Computed values

Compound & Functional & Remark & Thermodynamic energy threshold E$_{thr}$ at 0 K [eV] \\
\hline
the gas-phase dissociative electron attachment e⁻ + Si(OMe)3(O2CH) → Si(OMe)3 + O2CH⁻ & PBE0-D3(BJ)//ωB97X-D3(BJ) & not checked against measurements & 1.87 \\